DFT results

Ca2SeS in P4/mmm was studied in GGA-PBE, where its volume per atom equals 25 Å³/atom.
TiPdSi2 in Pmn21 was studied in GGA-PBEsol, where its formation energy from the elements equals -0.6 eV/atom.
Within r²SCAN, a neutral Hf vacancy (site 1 of 2) in Hf2Ti2NbN5 in Imm2 (50-atom cell, from the pure elements) (remark: doubtful: it includes the strain energy of another functional's geometry) is found to have a formation enthalpy of 1.9 eV.
Within r²SCAN, ZnNi2O4 in Fd-3m is found to have a magnetic moment of 0.3 μ_B/atom.